Computed values

Calculations on dimolybdenum carbide in Pbcn, #60 with MS2 yield an electronic density of states near the Fermi level (within about 0.4 eV) of 0.569 states/eV per atom.
Calculations on Zr2Nb9 in C2/m, #12 with WC yield an electronic density of states near the Fermi level (within about 0.4 eV) of 1.359 states/eV per atom.